Task: estimate the r2SCAN+SOC result for the (10-10) surface plane of Co5Mo (P-62m) (t_film = 7.5 Å).
Answer: near-Fermi-level density of states (DOS, window half-width ≈ 0.2 eV) 1.052 states/eV per atom, highest spin moment of any atom 1.865 μ_B and maximum absolute local orbital moment 0.089 μ_B

Q: What does WC give for the (100) surface plane of NbZr2 (P4/nmm) (t_film = 8.3 Å)?
A: The near-Fermi-level density of states (DOS, window half-width ≈ 0.2 eV) is 1.443 states/eV per atom.

Q: What does HSE give for the (101) surface plane of NbRu5Ta2Ti2 (P4/mmm) (t_film = 12.0 Å)?
A: The near-Fermi-level density of states (DOS, window half-width ≈ 0.2 eV) is 0.451 states/eV per atom.

Q: What does HISS+SOC give for the (100) surface plane of SbY2 (P4/nmm) (t_film = 8.8 Å)?
A: The near-Fermi-level density of states (DOS, window half-width ≈ 0.2 eV) is 0.893 states/eV per atom.

Q: What does GGA-PBEsol give for Ca5Pd4Au (P4/mmm) (remark: doubtful)?
A: The near-Fermi-level density of states (DOS, window half-width ≈ 0.2 eV) is 0.336 states/eV per atom.

Task: estimate the r2SCAN+SOC result for the (110) surface plane of Pt3Si4Zr2 (Cmce) (t_film = 7.6 Å).
Answer: near-Fermi-level density of states (DOS, window half-width ≈ 0.2 eV) 0.375 states/eV per atom

Task: estimate the HSE03 result for a (100) slab of Ga2HfY2 (about 14 Å thick, orientation given in the ordered crystal's axes, with lead in place of the outermost gallium).
Answer: near-Fermi-level density of states (DOS, window half-width ≈ 0.2 eV) 0.874 states/eV per atom

Task: estimate the DFT-LDA result for the (10-10) surface of Ti2AlN (P63/mmc) (12.8 Å film).
Answer: near-Fermi-level density of states (DOS, window half-width ≈ 0.2 eV) 0.720 states/eV per atom

Q: What does GGA-PBEsol give for a (100) slab of HfO4W (approximately 10 Å in thickness, {110}-oriented with respect to the parent tetragonal axes)?
A: The near-Fermi-level density of states (DOS, window half-width ≈ 0.2 eV) is 0.439 states/eV per atom.

Task: estimate the EV93 result for the (100) surface of BaScSn (P4/nmm) (9.9 Å film).
Answer: near-Fermi-level density of states (DOS, window half-width ≈ 0.2 eV) 1.335 states/eV per atom

Q: What does DFT-LDA give for LaScAl2 (P4/mmm)?
A: The near-Fermi-level density of states (DOS, window half-width ≈ 0.2 eV) is 0.521 states/eV per atom and the average v_F is 4.078 10⁵ m/s.

Task: estimate the DFT-LDA result for the (110) surface plane of AsSb2Sn3 (I4/mmm) (t_film = 12.0 Å).
Answer: near-Fermi-level density of states (DOS, window half-width ≈ 0.2 eV) 0.423 states/eV per atom

Task: estimate the GGA-PBEsol result for AgAl3Y4 (P4/mmm).
Answer: near-Fermi-level density of states (DOS, window half-width ≈ 0.2 eV) 0.611 states/eV per atom, polycrystalline shear modulus in the Voigt-Reuss-Hill approximation 31.31 GPa, isotropic Young's modulus in the Voigt–Reuss–Hill (VRH) scheme 81.57 GPa, single-crystal elastic constant C11 87.07 GPa, single-crystal elastic constant C12 54.69 GPa and single-crystal elastic constant C13 63.30 GPa

Task: estimate the BEEF-vdW result for the (110) surface plane of GeNi5 (Cmme) (t_film = 4.0 Å).
Answer: near-Fermi-level density of states (DOS, window half-width ≈ 0.2 eV) 1.549 states/eV per atom, DOS spin polarization near E_F -64.82 % and highest spin moment of any atom 0.551 μ_B

Q: What does rev-vdW-DF2 give for an isolated sheet of Cl3V (R-3) (2 ML)?
A: The near-Fermi-level density of states (DOS, window half-width ≈ 0.2 eV) is 0.974 states/eV per atom, the DOS spin polarization near E_F is 100 % and the highest spin moment of any atom is 1.845 μ_B.

Q: What does GGA-PBEsol give for the (11-20) surface plane of C2Ga2TaV3 (P3m1) (t_film = 5.9 Å)?
A: The near-Fermi-level density of states (DOS, window half-width ≈ 0.2 eV) is 0.733 states/eV per atom.